With HSE06 with spin-orbit coupling where it matters, averaged at 300 K, over all directions, we obtain for monoclinic AgBrH₂Si₂ (space group P2₁/m, #11) an avg. mh* at the HSE06 level of 1.34 m_e.
Calculations on tetragonal BeFPSr (space group P4/nmm, #129) with HSE06 with spin-orbit coupling where it matters, averaged at 300 K, over all directions yield an avg. mh* at the HSE06 level of 0.62 m_e.
With HSE06 with spin-orbit coupling where it matters, averaged at 300 K, over all directions, we obtain for Cu2HgSiTe3Se (space group Cm) an avg. mh* at the HSE06 level of 0.31 m_e.
With HSE06 with spin-orbit coupling where it matters, averaged at 300 K, over all directions, we obtain for tetragonal cadmium beryllium selenide (CdBeSe₂) (space group I4̄2d, #122) an avg. mh* at the HSE06 level of 0.67 m_e.
Calculations on monoclinic cadmium zinc beryllium telluride (CdZnBe₂Te₄) (space group Pc, #7) (carriers: holes) with HSE06 with spin-orbit coupling where it matters, averaged at 300 K, over all directions yield an avg. mh* at the HSE06 level of 0.45 m_e.
Calculations on orthorhombic silver magnesium tin chloride (Ag₂MgSn₂Cl₈) (space group Pnn2, #34) (carriers: holes) with HSE06 with spin-orbit coupling where it matters, averaged at 300 K, over all directions yield an avg. mh* at the HSE06 level of 0.70 m_e.
Calculations on MgBe2Te3 (space group Cmc21) (carriers: holes) with HSE06 with spin-orbit coupling where it matters, averaged at 300 K, over all directions yield an avg. mh* at the HSE06 level of 0.54 m_e.
Calculations on AgGaSi3H2Br2Cl (space group P-1) with HSE06 with spin-orbit coupling where it matters, averaged at 300 K, over all directions yield an avg. mh* at the HSE06 level of 0.47 m_e.
Calculations on trigonal calcium magnesium phosphide (CaMg₂P₂) (space group P3̄m1, #164) with HSE06 with spin-orbit coupling where it matters, averaged at 300 K, over all directions yield an avg. mh* at the HSE06 level of 0.49 m_e.
Calculations on trigonal Be₂SSe (space group P3m1, #156) with HSE06 with spin-orbit coupling where it matters, averaged at 300 K, over all directions yield an avg. mh* at the HSE06 level of 0.54 m_e.
Calculations on orthorhombic GeN₂Zn (space group Pna2₁, #33) (carriers: holes) with HSE06 with spin-orbit coupling where it matters, averaged at 300 K, over all directions yield an avg. mh* at the HSE06 level of 1.27 m_e.
Calculations on triclinic Ag₄Br₄Ge₃H₁₂I₈P₄Sn (space group P1, #1) with HSE06 with spin-orbit coupling where it matters, averaged at 300 K, over all directions yield an avg. mh* at the HSE06 level of 0.83 m_e.
Calculations on orthorhombic Ga₃PSe₃ (space group C222₁, #20) (carriers: holes) with HSE06 with spin-orbit coupling where it matters, averaged at 300 K, over all directions yield an avg. mh* at the HSE06 level of 0.65 m_e.
Calculations on monoclinic Al₂As₂TeZn (space group Cc, #9) with HSE06 with spin-orbit coupling where it matters, averaged at 300 K, over all directions yield an avg. mh* at the HSE06 level of 0.52 m_e.
With HSE06 with spin-orbit coupling where it matters, averaged at 300 K, over all directions, we obtain for AlAs (space group Pbam) (carriers: holes) an avg. mh* at the HSE06 level of 0.67 m_e.
Calculations on InAlN2 (space group Pna21) with HSE06 with spin-orbit coupling where it matters, averaged at 300 K, over all directions yield an avg. mh* at the HSE06 level of 2.05 m_e.
Calculations on trigonal Al₂P₂SZn (space group P3m1, #156) with HSE06 with spin-orbit coupling where it matters, averaged at 300 K yield an avg. mh* at the HSE06 level of 0.78 m_e.
With HSE06 with spin-orbit coupling where it matters, averaged at 300 K, over all directions, we obtain for Ag2BeSiSe4 (space group I-4) an avg. mh* at the HSE06 level of 0.76 m_e.
Calculations on orthorhombic cadmium zinc beryllium selenide (CdZn₄Be₃Se₈) (space group Cmm2, #35) (carriers: holes) with HSE06 with spin-orbit coupling where it matters, averaged at 300 K, over all directions yield an avg. mh* at the HSE06 level of 0.62 m_e.
Calculations on triclinic Be₄S₅SeZn₂ (space group P1, #1) with HSE06 with spin-orbit coupling where it matters, averaged at 300 K, over all directions yield an avg. mh* at the HSE06 level of 0.73 m_e.
With HSE06 with spin-orbit coupling where it matters, averaged at 300 K, over all directions, we obtain for orthorhombic InMgPSe (space group Pmn2₁, #31) an avg. mh* at the HSE06 level of 0.43 m_e.